DFT results

[r2SCAN+rVV10] Cu2 O1 Zr3 (P4_132): density = 7.53 g/cm³, energy above competing phases = 140 meV/atom, cohesive energy = 5.83 eV/atom, states at Fermi level = 0.79 per eV per atom